Computed values

HSE06 on r2SCAN geometries predicts that fluorine interstitial at the P-core 30-degree Shockley partial in indium phosphide (InP) (F4̄3m, No. 216) (Burgers vector 1/6⟨112⟩, line along ⟨110⟩, glide plane (111), core structure: glide set, with its core atoms paired along the line, one defect per 16.7 Å of line) (remark: the same calculation in r2SCAN missed its lab check in Si; includes the potential of a charged line, which depends on the cell) has a dislocation binding energy of the defect with charge -1, positive if attractive of 0.80 eV.